Calculated properties

an O vacancy with added 2 F near the interface of amorphous HfO2 on amorphous InGa3Zn2O8, 0.7 Å into the amorphous InGa3Zn2O8 from interface 1
functional: HSE06
remark: one site in one model; a nearby site is lower; a lower state of another sort isn't counted; a lower structure may be missing; not checked against measurements
energy released on binding 2 free F atoms, for EF = E_VBM of amorphous InGa3Zn2O8: 2.85 eV
−ΔE for the capture of 2 free F atoms, EF at midgap of a-InGa3Zn2O8: 5.71 eV
total detachment energy of 2 F to free atoms, Fermi level at the conduction band edge of amorphous InGa3Zn2O8: 8.57 eV

(110) surface of germanium with every outermost atom terminated by a single hydrogen atom, etch step (*Ge)(*GeH)2GeH + H2O(g) → (*GeH)2GeH(OH) + *GeH (H2O breaking the Ge-Ge back bond), simulation cell of 1.36 nm²
functional: r²SCAN+rVV10
remark: its k-points omit Γ, so the gap may be too wide
pre-reaction highest occupied energy level of the slab with respect to vacuum: -4.97 eV
lowest unoccupied level of the slab relative to the vacuum level before reaction: -2.84 eV

low-density non-crystalline InGaZnO4 (mass density 4.75 g/cm³), In atom (bonded to 4 O; 2.59 Å from the defect) at interstitial H (charge +1; as a hydroxyl; nearest metals In at 2.6 Å, In at 2.6 Å, Zn at 3.7 Å, Zn at 3.7 Å and Zn at 3.8 Å)
functional: HSE06 on r²SCAN geometries
remark: such values missed their lab check, which had only other elements; a learned potential made the glass; the sign means little, as η is near 1
C_Q(¹¹⁵In): -221 MHz

clean Cu(111) surface, reaction Ru(tmm)(CO)3 → Ru(tmm)(CO)2* + CO* (Ru(tmm)(CO)3 = tricarbonyl(trimethylenemethane)ruthenium) at a full inhibitor layer of butanethiol (bound by BuSH → C4H9S* + ½ H2; 6.1 per nm²), 1.48 nm² supercell, gas pressure 10 Pa
functional: transition-state theory on optB88-vdW//r²SCAN+rVV10
remark: not checked against measurements; a structure isn't fully relaxed; a surface atom is drawn up, over an unknown barrier; from a constrained structure, not a true saddle; the final products' energy is unknown; the inhibitors move aside, over an unknown barrier; with estimated vibrations
log10(r_net / s⁻¹) per site at 150 °C, competing reactions neglected: -41.2
log10(r_net / s⁻¹) per site at 250 °C, competing reactions neglected: -33.4
log10(r_net / s⁻¹) per site at 350 °C, competing reactions neglected: -28.1

rock-salt MgO supercell with 4 of its 16 Mg atoms replaced by Be, one quasi-random cell, (001) film clamped to the lattice of NbN, space group P1, pseudocubic axes a ≤ b, single domain at 0 K and fixed strain
functional: PBEsol
remark: not checked against measurements; the rock-salt cell is far from its ideal form; r2SCAN+rVV10 misses the rise in permittivity seen in real (Be,Mg)O films
relative permittivity normal to the film between −1 and +1 MV/cm: 10.2
out-of-plane induced polarization at 1 MV/cm (stiffer sense): 0.81 μC/cm²
electrostatic energy density stored at 1 MV/cm in the dielectrically stiffer direction along the film normal: 0.40 J/cm³

HfO2 on (110)-oriented GaAs, O atom (bonded to 3 Hf at 2.08 to 2.15 Å; 4.7 Å into the amorphous HfO2 from the interface) in a stack
functional: r²SCAN ΔSCF on HSE06 geometries
remark: atoms' shifts narrowly missed their lab check; one small model of the interface
O 1s core-level shift with respect to the mean binding energy in the a-HfO2 interior: -0.02 eV

monoclinic (P21/c) HfO2, clamped to the polar phase's (111) plane at +3% biaxial strain, in its own lowest orientation
functional: r²SCAN+rVV10
mean Born dynamical charge of Hf: 5.15 e
mean Born dynamical charge of O: -2.58 e

the gas-phase dissociative electron attachment e⁻ + SiF(NH2)3 → SiF(NH2)2 + NH2⁻
functional: r²SCAN-D4//ωB97X-D3(BJ)
remark: not checked against measurements
thermochemical threshold at 0 K: 4.05 eV

4H-silicon carbide (space group P63mc), boron incorporated on the silicon sublattice complexed with oxygen incorporated on the carbon sublattice, 4H polytype, charge 0, spin 1/2, on the hexagonal site of C and the quasi-cubic site of Si, about Cs symmetry, nucleus: Si with 4 C at 1.88 to 1.90 Å, 2.64 Å from the atom with the most spin, mean of 2 alike
functional: HSE06
net unpaired spin inside the atomic Voronoi polyhedron: 0.036 electrons
s-orbital spin population in the atom's PAW sphere: 0.004 electrons
PAW-sphere p spin population of the atom: 0.004 electrons
d-orbital spin population in the atom's PAW sphere: 0.009 electrons

Si-N hydrolysis in Si(NH2)2F-NHSiH3 (SiN cluster model, aqueous, F⁻-assisted), with 3 extra explicit water molecules and 1 M etchant, via an associative route
functional: ωB97M-V/SMD//B3LYP-D4
remark: this method missed its lab check; probably overstates the barrier, as another protonated group would leave first; ωB97M-V's Si-N barriers are far below those from measured etch rates
Gibbs free energy barrier at 25 °C (largest rise from the reactants or any preceding minimum): 69.4 kJ/mol
log₁₀(k_TST/s⁻¹) per bond (25 °C, [etchant] = 1 M): 0.6

the gas-phase dissociative ionization e⁻ + InMe(nBu) → In(nBu) + CH3⁺ + 2 e⁻
functional: PBE0-D3(BJ)//ωB97X-D3(BJ)
remark: not checked against measurements
thermochemical threshold at 0 K: 11.15 eV

SiH3-H oxidation at the Si-H bond (oxidant: HO2⁻, solvent: water), stepwise oxidative pathway, 1 M etchant, 3 added explicit waters
functional: PBE0-D3(BJ)/SMD//B3LYP-D4
remark: this method missed its lab check
Gibbs free energy of association of the separated reactants into the reactant complex at 25 °C: 13.8 kJ/mol
activation free energy from the separated reactants to the first transition state (Si–O bond formation) at 25 °C: 34.8 kJ/mol
Gibbs free energy of the intermediate (adduct) relative to the separated reactants at 25 °C: 21.1 kJ/mol
G_rel of TS2 (H–O formation + Si–H scission + O–O scission + H transfer, 25 °C, zero at isolated reactants): 67.0 kJ/mol
relative Gibbs energy of the post-reaction complex (25 °C, separated reactants as zero): -416.3 kJ/mol

slab model of the orthorhombic Pca21 HfO2 (001) surface (free-standing, 6 cation layers), polar axis c, 1×2 cell, with 2 × (OH⁻ added on the positive face and H⁺ added on the negative face), doped with 1 Al for Hf and 1 interstitial H per 52 Å² cell, dopants in the outermost cation layer at the polarization's positive face
functional: r²SCAN on r²SCAN+rVV10 geometries
remark: the same calculation in r2SCAN+rVV10 missed its lab check
E(Al in the given layer) − E(Al at the film center): -1.534 eV per Al

Hf_Mo point defect in suspended monolayer 2H-MoS2
functional: HSE06
favoured charge state q for EF in the middle of the gap: -1 e
highest thermodynamically stable charge state: 0.00 e
most negative stable charge state: -2 e

amorphous oxide with a metal composition of In:Ga:Zn = 2:1:1, O atom (bonded to 3 In; 2.75 Å from the defect) at an O vacancy holding one H (charge +1; as H on metal; the missing O was bonded to 2 In and 2 Zn; nearest metals Zn at 1.8 Å, Zn at 2.0 Å, In at 2.3 Å, In at 2.6 Å and Ga at 3.4 Å)
functional: HSE06 on r²SCAN geometries
remark: such values missed their lab check; a learned potential made the glass; the sign means little, as η is near 1
nuclear quadrupole coupling constant C_Q of ¹⁷O: 3.94 MHz

hydrogenated amorphous silicon, with 10% H (modelled as H12Si108), one CH4 molecule, at one cell's lowest site, centred 2.09 Å from the nearest atom of the undisturbed glass, closest contact H to H 2.06 Å
functional: r²SCAN on r²SCAN+rVV10 geometries
remark: not checked against measurements; a learned potential made the glass
dissolution energy (referenced to the free gas, negative if favorable): 0.51 eV